DFT results

HSE06 predicts that the (001) surface plane of monoclinic PtCuAl$_{4}$ (space group C2/m) (21.1 Å film) has a work function of 4.46 eV.

r²SCAN gives the (001) surface plane of orthorhombic V$_{2}$Pd$_{3}$ (space group Cmcm) (4.3 Å film) a work function of 4.68 eV.